Computed values

Ba₂Bi₂O₂S₃ (C2/m, no. 12), (100) in-plane biaxial strain of -1.5% / GGA-PBEsol / lowest optical phonon frequency at Γ (imaginary shown as negative) 51.18 cm-1 / average high-frequency dielectric constant 8.006 / direction-averaged n(0) 2.829
ScTlS₂ (R-3m, no. 166) / TPSS / hole effective mass mh* harmonically averaged over directions 0.328 m_0